Computed values

compound & space group & system & functional & result \\
\hline
W₃Si₂ & P4/mbm, tetragonal & - & r²SCAN & volume 14.3 Å³ per atom \\
Cd₃Zn₂Se₂Te₃ & R3m, rhombohedral & - & Stillinger-Weber (force field) & volume 29.2 Å³ per atom \\
Ti₄C₂SSe & P6̄m2, hexagonal & - & HSE & formation energy -1.33 eV per atom \\
HfV₃P₂ & I4mm, tetragonal & -1.5% biaxial strain in the (110) plane & r²SCAN & density of states within about 0.2 eV of the Fermi level 0.696 states/eV per atom; energy relative to the unstrained cell 9.567 meV/atom; mean in-plane stress, positive in tension -7.540 GPa \\
Mg₂SSe & I4₁/amd, tetragonal & at 2 GPa & N12-SX & calculated smallest direct gap 3.372 eV \\
CsHF & C2/m, monoclinic & +1.5% uniaxial strain along [100], other dimensions held & CAM-B3LYP & calculated smallest direct gap 10.43 eV \\
CsRb₂Na₃P₂ & R3̄m, rhombohedral & - & r²SCANh & calculated smallest direct gap 1.089 eV \\
Sc₄Zr₂In₂ON & I4/mmm, tetragonal & - & vdW-DF2 & formation energy -1.20 eV per atom \\